With one-shot HSE06 on r2SCAN+rVV10 orbitals and geometries, we obtain for a slab model of the monoclinic Hf0.5Zr0.5O2 (001) surface (P21/c, free-standing, 6 cation layers) (alternating Hf and Zr planes, 3 H2O adsorbed per 27 Å² cell on each surface) (remark: not checked against measurements; some molecules are loosely bound and turn easily; sensitive to the arrangement of H; the k-mesh can miss a band edge) a bulk-based electron affinity of the surface with the higher vacuum level of 2.35 eV and a depth of the bulk conduction band minimum below vacuum on the lower-vacuum-level side of 1.20 eV. With one-shot HSE06 on r2SCAN+rVV10 orbitals and geometries, we obtain for a freestanding rutile-type GeO2 (P42/mnm) nanosheet with (101) faces and a thickness of 6 cation layers (2×1 cell (46 Å²), 2 O on each side, each exchanged for 2 F) (remark: not checked against measurements; the k-mesh can miss a band edge) an average bulk-based EA of the two surfaces of 6.34 eV.